Simulation summary

When Ag3I3PbS (space group #160) is calculated with r²SCAN, the V/N is 31.9 A^3/atom.
We ran r²SCAN on D022 Al3Ta and found that its width of the photon-energy interval showing hyperbolic behaviour is 0.00 eV, its C* is 3, its lightness index L* is 78, its colour coordinate a* is 1, its color coordinate b* is -3 and its lowest plasma energy ħω_p over all polarisations is 1.93 eV.
We ran r²SCAN+rVV10 on MoPb12S2 (space group P-3m1) and found that its V/N is 28.3 A^3/atom.
We ran r²SCAN on AgCd (space group #62) and found that its magnetic moment per atom is 0.00 μB per atom.